DFT results

DFT-PBE run on TiNi4As2 (space group P4_2/mnm, #136), +3% uniaxial strain parallel to [110] finished: cell volume per atom = 13 A^3/atom
TPSS run on Pd5NiGe3 (space group Amm2, #38), -2.4% isotropic strain within the (001) plane finished: cell volume per atom = 14 A^3/atom